Calculated properties

At the HSEsol level, Sn2S3 (C2/m) shows a density of states within about 0.4 eV of the Fermi energy of 0.339 states/eV per atom. According to r2SCAN, AlPt (P4/mmm) has a density of states within about 0.4 eV of the Fermi energy of 0.316 states/eV per atom and a highest zone-center phonon frequency of the computed cell of 288.4 cm^-1. At the revTPSS level, Pd4Ge (P2/m) shows a density of states within about 0.4 eV of the Fermi energy of 0.516 states/eV per atom. According to r²SCAN+rVV10, Ni3PtN (Pm-3m) has a density of states within about 0.4 eV of the Fermi energy of 1.246 states/eV per atom. According to rVV10, Ag2BrICl2 (P1) has a density of states within about 0.4 eV of the Fermi energy of 0.610 states/eV per atom, a Hill-averaged shear modulus G_H of 6.64 GPa, a Hill Young's modulus E_H of 18.14 GPa, a highest zone-center phonon frequency of the computed cell of 239.0 cm^-1, a ΔE_mix vs. Pm Ag2BrCl3 and Pm Ag2BrI3 of -8.476 meV atom⁻¹ and a ν_VRH of 0.365. At the r²SCAN+SOC level, Sn5GeSi3C3 (Cm) (under biaxial strain of +2% in the (010) plane) shows a density of states within about 0.4 eV of the Fermi energy of 0.101 states/eV per atom. At the HSE06 level, Sn5GeSi3C (Cm) shows a density of states within about 0.4 eV of the Fermi energy of 0.040 states/eV per atom and a ΔE_mix vs. Imm2 Sn5GeSi4 and Imm2 Sn5GeC4 of 56.09 meV atom⁻¹. According to LDA, Hg2OTe (Cm) has a density of states within about 0.4 eV of the Fermi energy of 0.135 states/eV per atom. At the HSE06 level, La3YO (Pm-3m) shows a density of states within about 0.4 eV of the Fermi energy of 0.754 states/eV per atom, a highest zone-center phonon frequency of the computed cell of 259.6 cm^-1 and a ΔE_mix vs. Pm-3m La4O and Pm-3m Y4O of -56.58 meV atom⁻¹. According to r2SCAN, TiTa2V3N6 (P3m1) (fixed TiTa2Nb3N6 cell) has a density of states within about 0.4 eV of the Fermi energy of 0.231 states/eV per atom, a spin polarisation in the vicinity of the Fermi level of -26.83 % and a highest spin moment of any atom of 0.578 μB. According to LDA, Nb3V2Ge (Cmmm) has a density of states within about 0.4 eV of the Fermi energy of 1.056 states/eV per atom. At the HSE06 level, TaPSe (Immm) shows a density of states within about 0.4 eV of the Fermi energy of 0.262 states/eV per atom. According to r²SCAN-L, LaAg2Zn2 (Fmmm) has a density of states within about 0.4 eV of the Fermi energy of 0.715 states/eV per atom. According to r2SCAN, TiNbWAl (I4/mmm) has a density of states within about 0.4 eV of the Fermi energy of 0.558 states/eV per atom, a highest zone-center phonon frequency of the computed cell of 341.5 cm^-1 and a ΔE_mix vs. P4/mmm Ti2WAl and P4/mmm Nb2WAl of -24.21 meV atom⁻¹. At the r²SCAN-L level, AlGa2PSb2 (Cm) shows a density of states within about 0.4 eV of the Fermi energy of 0.054 states/eV per atom. According to vdW-DF3-opt1, Ti3MoSi2 (Fmm2) has a density of states within about 0.4 eV of the Fermi energy of 0.748 states/eV per atom and a ΔE_mix vs. I4/mcm Ti2Si and I4/mcm Mo2Si of -51.45 meV atom⁻¹. At the AM05 level, VNi2 (Cmcm) (fixed NbNi2 cell) shows a density of states within about 0.4 eV of the Fermi energy of 1.002 states/eV per atom. According to optB86b-vdW, CoPtNi2 (F222) has a density of states within about 0.4 eV of the Fermi energy of 1.361 states/eV per atom, a spin polarisation in the vicinity of the Fermi level of -51.42 % and a highest spin moment of any atom of 1.764 μB. At the LDA level, La2W4SiGe3C2 (I4mm) (-0.8% uniaxial deformation along [110]) shows a density of states within about 0.4 eV of the Fermi energy of 0.479 states/eV per atom. According to r2SCAN, Ti2Zr2N (P4/mmm) has a density of states within about 0.4 eV of the Fermi energy of 0.881 states/eV per atom and a highest zone-center phonon frequency of the computed cell of 508.5 cm^-1. According to r2SCAN, ordered Hf0.75Zr1.25Al (Cm) has a density of states within about 0.4 eV of the Fermi energy of 0.633 states/eV per atom, a highest zone-center phonon frequency of the computed cell of 348.5 cm^-1 and a ΔE_mix vs. P-62m Zr2Al and P-62m Hf2Al of 4.266 meV atom⁻¹. According to HSE06, WTiZrSnS8 (P-1) has a density of states within about 0.4 eV of the Fermi energy of 0.242 states/eV per atom. At the PBEsol level, ordered Hf0.5Ti0.5Se2 (Pmn2_1) (fixed HfTiS4 cell) shows a density of states within about 0.4 eV of the Fermi energy of 0.345 states/eV per atom. According to PBEsol+SOC, Ag5Co (P4/mmm) has a density of states within about 0.4 eV of the Fermi energy of 0.660 states/eV per atom, a highest spin moment of any atom of 1.715 μB and a maximum magnitude of the site-projected orbital moment of 0.138 μB.